Simulation summary

formula  symmetry  case  theory  result
CeHf3N4  I4/mmm  -  r2SCAN  computed band gap 0.00 eV
CuScS$_2$  Cm, no. 8  spin-unpolarized  r2SCAN  density 3.89 g/cm³; cohesive energy 4.91 eV/atom
cubic caesium lead bromide  -  -  HSE06  computed band gap 2.13 eV
La2PbBr  R-3m  -  PBE  density 7.00 g/cm³; energy above competing phases 89 meV/atom; cohesive energy 4.21 eV/atom; states at Fermi level 0.56 per eV per atom
CrVO$_3$  R$\bar{3}$, no. 148  -  PBE  largest atomic moment 2.22 μB; magnetisation 0.00 T; size of the spin polarisation at Fermi level 0.0 %; lead of parallel spins over the best other order -99.2 meV per magnetic atom
KIn$_5$S$_8$  C2/m, no. 12  -  r2SCAN  volume 24.0 Å³ per atom
cobaltous chloride  Cmce, no. 64  -  PBE  net magnetic moment 0.00 μB per atom
full-Heusler Fe$_2$TaAl  Fm$\bar{3}$m, no. 225  -  r²SCAN+rVV10  net magnetic moment 0.00 μB per atom